DFT-PBEsol run on antipolar orthorhombic (Pbca) ZrO2 with Ga on 6.25% of the cation sites and compensating vacancies on 1.56% of the O sites, clamped to the polar phase's (111) plane at +1% biaxial strain, in its own lowest orientation, one quasi-random Zr30Ga2O63 cell (remark: not checked against measurements) finished: shortest lattice parameter of the pseudocubic cell = 5.034 Å, length of the middle pseudocubic axis = 5.091 Å, max(a_pc, b_pc, c_pc) = 5.250 Å